Computed values

| Crystal | Symmetry | Case | Functional | Remark | Result |
|---|---|---|---|---|---|
| SrPbLa₄O₈ | Amm2, orthorhombic | - | r2SCAN | - | hole mass (harmonic mean over directions) 2.461 m_e |
| WSSe | P3̄m1, trigonal | 2D sheet, thickness of 2 layers | PBE+D3(BJ) | - | hole mass (harmonic mean over directions) 1.255 m_e |
| Al3InSb3As | R3m | - | revPBE+D3(BJ) | - | hole mass (harmonic mean over directions) 0.160 m_e |
| MoW3Se2Te6 | Pmm2 | - | PBE | doubtful | hole mass (harmonic mean over directions) 0.584 m_e |
| Pb₈TeSSe₆ | P2/m, monoclinic | - | r2SCAN | doubtful | hole mass (harmonic mean over directions) 0.133 m_e |
| Mg₄Sn₂SiGeN₈ | P1, triclinic | - | LAK | doubtful | hole mass (harmonic mean over directions) 0.679 m_e |
| Al₃As₂P | Cmc2₁, orthorhombic | - | PBE | - | hole mass (harmonic mean over directions) 0.330 m_e; shear modulus (Hill average) 40.60 GPa; Young's modulus (Hill average) 102.6 GPa; highest zone-centre vibration of the computed cell 411.3 cm⁻¹; energy of mixing from AlP and AlAs in the P63mc structure 2.638 meV/atom |
| SrCaBa₂Zr₄O₁₂ | I4/mmm, tetragonal | - | PBEsol | doubtful | hole mass (harmonic mean over directions) 1.212 m_e |
| SnGeSi₂O₈ | C2, monoclinic | - | PBE | - | hole mass (harmonic mean over directions) 3.600 m_e; energy of mixing from GeSiO4 and SnSiO4 in the C2221 structure 1.474 meV/atom |
| ordered W₀.₅Mo₀.₅O₃ | Pm, monoclinic | 2D sheet, 1L | rVV10 | - | hole mass (harmonic mean over directions) 1.219 m_e |
| ordered Cs₀.₅Rb₀.₅Cl | P4/mmm, tetragonal | - | r2SCAN | doubtful | hole mass (harmonic mean over directions) 1.561 m_e |
| Sc₅InN₆ | C2/m, monoclinic | - | PBE | - | hole mass (harmonic mean over directions) 0.476 m_e |
| Na₂BiNbO₆ | Fm3̄m, cubic | - | PW91 | doubtful | hole mass (harmonic mean over directions) 1.559 m_e |
| HfSSe | P2/m, monoclinic | - | r2SCAN+D3(BJ) | - | hole mass (harmonic mean over directions) 0.295 m_e |
| Zn₇CdS₄Se₃Te | Pm, monoclinic | - | PBEsol | - | hole mass (harmonic mean over directions) 0.287 m_e |
| ordered BeBr₁.₅Cl₀.₅ | Cm, monoclinic | - | r2SCAN+rVV10 | - | hole mass (harmonic mean over directions) 3.204 m_e |
| SnSSe | Cm | - | PBE+D3(BJ) | doubtful | hole mass (harmonic mean over directions) 0.907 m_e |
| ordered SnS₁.₂₅Se₀.₇₅ | Cm, monoclinic | - | optB88-vdW | - | hole mass (harmonic mean over directions) 0.772 m_e |
| CsKSnCl6 | F-43m | - | r2SCAN | doubtful | hole mass (harmonic mean over directions) 1.554 m_e |
| alpha-MgCl₂ | - | 2D sheet, 1L | WC | - | hole mass (harmonic mean over directions) 0.928 m_e |
| Hf₂MoWO₁₀ | Cm, monoclinic | - | SCAN | - | hole mass (harmonic mean over directions) 2.049 m_e |
| Mg3CdO4 | P-43m | - | LDA | doubtful | hole mass (harmonic mean over directions) 1.427 m_e |
| Ag₄Al₃GaO₈ | R3̄m, rhombohedral | - | LAK | - | hole mass (harmonic mean over directions) 0.835 m_e |
| MoSeTe | C2/m, monoclinic | - | LDA | - | hole mass (harmonic mean over directions) 1.288 m_e |